First-principles data

IrRhZnAl [F-43m]
functional: DFT (LDA)
mean density of states in a window of roughly ±0.2 eV centred on EF: 0.246 states/eV per atom
average Fermi velocity: 9.246 10⁵ m/s
Voigt–Reuss–Hill shear modulus: 116.0 GPa
E_Hill: 298.7 GPa
elastic modulus C11: 363.0 GPa
elastic modulus C12: 169.4 GPa

NiAgIn4 [P4/mmm]
functional: HSE12s+SOC
mean density of states in a window of roughly ±0.2 eV centred on EF: 0.293 states/eV per atom

SrAgBi [I41md], P = 1 GPa
functional: DFT (PBEsol)
mean density of states in a window of roughly ±0.2 eV centred on EF: 0.344 states/eV per atom

FeRhCoSi [F-43m], uniaxially strained by +1% along [001]
functional: DFT (r2SCAN)
mean density of states in a window of roughly ±0.2 eV centred on EF: 0.627 states/eV per atom
average Fermi velocity: 3.651 10⁵ m/s
spin polarization near EF: -50.43 %
maximum atom-resolved spin moment: 3.263 μ_B
strain energy: 0.386 meV atom⁻¹
applied uniaxial stress (σ > 0 for tension): 1.156 GPa

NiCu [I41/amd]
functional: DFT (r2SCAN)
mean density of states in a window of roughly ±0.2 eV centred on EF: 1.309 states/eV per atom
average Fermi velocity: 1.754 10⁵ m/s
directionally averaged bare plasma frequency: 3.964 eV
intraband plasma frequency ωp (E ∥ ab): 4.141 eV
free-carrier plasma energy in the c direction: 3.583 eV
ρ0λ averaged over transport directions: 11.66 10⁻¹⁶ Ω m²

TaMoN [P4/nmm]
functional: WC
mean density of states in a window of roughly ±0.2 eV centred on EF: 0.265 states/eV per atom

ZrNi2Si2 [I4/mmm]
functional: optB86b-vdW
mean density of states in a window of roughly ±0.2 eV centred on EF: 0.581 states/eV per atom

HfZrBi [I4/mmm]
functional: TM
mean density of states in a window of roughly ±0.2 eV centred on EF: 0.747 states/eV per atom